Simulation summary

crystal  system  method  remark  result
V2AlC on top of Ga2AsSb(001)  -  r2SCAN  -  interface energy 0.64 J/m²
Al_Ge at the GaAs/Ge(001) heterointerface  1.55 x 10^14 cm^-2  r2SCAN  -  segregation energy (from the interior of Ge) -0.70 eV
Mn3Te4 bilayer  -  r2SCAN+rVV10  -  normal stiffness 60.4 GPa/nm; shear stiffness 13.6 GPa/nm; gap between the layers' outermost nuclei 2.765 Å
YSe on GaAs(110)  -  r2SCAN  -  interface energy 0.09 J/m²
AlAs/Al0.375Ga0.625As0.1875P0.8125 (substrate: GaAs(001))  -  HSE06+SOC  -  electron barrier from the first layer into the second -0.072 eV; hole barrier from the first layer into the second -0.118 eV; computed first layer's gap 1.971 eV; computed second layer's gap 1.782 eV
Li2SiO3(100) covered by Au(001)  -  r2SCAN+rVV10 with HSE06 band edges  -  electron barrier 4.34 eV
ScN(001) covered by Sb(0001)  -  r2SCAN+rVV10  this method failed its lab check  work of separation 0.45 J/m²; work of adhesion (at most twice the metal's surface energy) 0.45 J/m²; contact angle 60 degrees
Hg0.0625Mg0.9375S/Zn0.25Mg0.75S (substrate: ZnSe(110))  -  HSE06+SOC  -  electron barrier from the first layer into the second 0.227 eV; hole barrier from the first layer into the second -0.035 eV; computed first layer's gap 3.795 eV; computed second layer's gap 3.987 eV
Al2O3/largely disordered NiTi interface, interfacial oxygen 2 nm⁻²  -  r2SCAN  a learned potential made the glass; this method failed its lab check  effective work function 3.787 eV
TlO_x-layered amorphous SiO2/largely crystalline HfO2 stack  -  r2SCAN with HSE06's opening  a learned potential made the glass  computed slab gap 3.563 eV
PtSe2 on MoTeS  -  r2SCAN+rVV10 with HSE06 band edges  this method failed a lab check: barrier for holes  hole barrier from the lower sheet into the upper -0.337 eV
LaGe on InAlP2(110)  -  r2SCAN with HSE06 band edges  this method failed its lab check  electron barrier 0.88 eV; hole barrier 1.35 eV
tetragonal HfO2(100)/tetragonal CdZnTe2(112) [zincblende (110)]  -  r2SCAN+rVV10  -  work of separation 0.71 J/m²; shortest distance across 2.03 Å; interface dipole -1.83 eV
Na in Mo at 550 K  -  r2SCAN  -  free energy of segregation to grain boundaries -1.030 eV; segregation energy at the deepest site -1.190 eV; volume added per dissolved atom 1.361 Å³
PtSn2 on top of ZnO(0001)  -  r2SCAN with HSE06 band edges  this method failed its lab check  electron barrier -0.27 eV; hole barrier 2.77 eV
hcp Os(10-10)/cubic BaZrO3(100)  -  r2SCAN+rVV10  this method failed a lab check: work of separation  work of separation 2.01 J/m²
tetragonal ZnSnP2(110)/cubic ZnS(110) heterojunction  -  r2SCAN+rVV10 with dielectric-dependent hybrid r2SCAN band edges  not checked against measurements  valence offset (film less substrate) 1.49 eV; conduction offset (film less substrate) -0.69 eV
Ru substituting for Ti at the interface between C49-TiSi2(010) and Si0.5Ge0.5(001)  1.62 x 10^14 cm^-2  r2SCAN  an idealized interface; this method failed its lab check  segregation energy (from the interior of C49-TiSi2) -1.83 eV; shift of the electron barrier (doped less clean) -0.02 eV
V-terminated V2AlC(0001) covered by La(111)  -  r2SCAN+rVV10  this method failed its lab check  work of separation 2.91 J/m²; work of adhesion (at most twice the metal's surface energy) 1.70 J/m²; contact angle 0 degrees
NiZn on top of AlN(000-1)  -  r2SCAN with HSE06 band edges  this method failed its lab check  electron barrier 3.51 eV; hole barrier 2.10 eV
YTe on top of 4H-SiC(0001)  -  r2SCAN with HSE06 band edges  this method failed its lab check  electron barrier 0.67 eV; hole barrier 2.47 eV
Pna21 BiInO3(010) on Pm-3m KMnF3(110)  -  r2SCAN+rVV10 with HSE06 band edges  -  valence offset (film less substrate) -0.26 eV
orthorhombic RuAs2(101) covered by tetragonal BaNb7O9(001)  -  r2SCAN+rVV10 with HSE06 band edges  this method failed a lab check: a barrier's change between two metals on one substrate  electron barrier 0.33 eV; hole barrier 0.67 eV
Ga0.6Zr0.4O1.24N0.31/Si interface  -  r2SCAN  a learned potential made the glass; this method failed its lab check  insulator density 5.102 g/cm³; insulator's optical permittivity 4.269